Computed values

Si0.5Ge0.5(100)-(2×1) with one H on each dimer atom, then O added at 13.1 per nm², recoil ejection of Si(OH)2 from the surface, kick along the outward normal to the group Si(OH)2 as a whole, which has 2 Si-O bonds to the surface and whose Si lies 1.80 Å below the highest atom, 1.22 nm² cell at 0 K, one trajectory after a recoil of 12.34 eV, the departing fragment being the kicked atoms with any ligands that hung on them, less any that have broken away by r2SCAN molecular dynamics => elevation gain of the departing fragment at 8.46 fs 0.51 angstrom, elevation gain of the departing fragment at 19.42 fs 1.04 angstrom, elevation gain of the departing fragment at 34.04 fs 1.52 angstrom, elevation gain of the departing fragment at 57.27 fs 2.01 angstrom, elevation gain of the departing fragment at 102.44 fs 2.51 angstrom